Calculated properties

A surface Ru atom (bonded to 2 H and 9 Ru, and to O of the adsorbate; level with the adsorbate-free surface's top heavy atom; one of 3 alike) beside intact adsorbed O2 on H-covered Ru(0001) (θ = 1 ML, fcc sites) (coverage 0.99 × 10¹⁴ cm⁻²) was studied in RPBE ΔSCF on r2SCAN+rVV10 geometries (remark: at best metastable, as a reacted form is lower; a bond of the surface opens), where its Ru 3d5/2 XPS peak position on a Fermi-referenced binding-energy scale calibrated with one measured line equals 279.97 eV and its Ru 3d5/2 binding energy shift relative to the substrate peak equals -0.03 eV.

A surface Ru atom (bonded to H, 6 Al and 4 Ru, and to Si of the adsorbate; 0.1 Å above the adsorbate-free surface's top heavy atom) beside reacted SiHMe3 (split into C2H6Si (on Ru), H (on Ru) and CH3 (on Ru)) on pristine RuAl(110) (coverage 1.00 × 10¹⁴ cm⁻²) was studied in PBEsol ΔSCF on r2SCAN+rVV10 geometries (remark: its lab check passed, but had no case like this; its calibration, in a metal, may not carry over; other products may be lower), where its Ru 3d5/2 XPS peak position on a Fermi-referenced binding-energy scale calibrated with one measured line equals 279.02 eV.